Task: estimate the PBE result for orthorhombic BeP2O6 (I2_12_12_1, No. 24).
Answer: calculated lowest direct bandgap 5.67 eV

Q: What does r2SCAN give for KPbVO4 (Pnma)?
A: The magnetization M is 0.00 Bohr magnetons per atom.

Task: estimate the HSE06 result for K4CaAs2 (P-4m2).
Answer: calculated lowest direct bandgap 1.29 eV

Task: estimate the r2SCANh result for tetragonal Li3BN2 (I4_1/amd, No. 141).
Answer: formation energy from the elements -0.96 eV/atom
In experiments on Li3BN2 (phase not stated), the formation enthalpy is -534.5 kJ/mol, or -0.9233 eV/atom (298 K, oxide melt solution calorimetry).